We ran VASP (PBE) on the NV⁻ center in 3C-SiC with Sn at a back site and found that its fine-structure parameter D is 1524 MHz and its rhombic zero-field splitting parameter E is 43.5 MHz.
We ran our DFT code (PBE, 216 sites) on the diamond NV⁻ colour centre with germanium in the cap position, silicon in the side position and strain components of +2%, +2% and −2% and found that its fine-structure parameter D is 1899 MHz, its ¹³C Fermi contact term at C1 is 127 MHz and its ¹³C dipolar hyperfine coupling b at C1 is 24.9 MHz.
We ran our DFT code (PBE, 216 sites) on VV⁰ (side Ge) in cubic SiC at strain ε = (−0.5, +1.4, −1)% and found that its fine-structure parameter D is 927.6 MHz, its ¹³C Fermi contact term at C1 is 70.7 MHz and its ¹³C dipolar hyperfine coupling b at C1 is 21.1 MHz.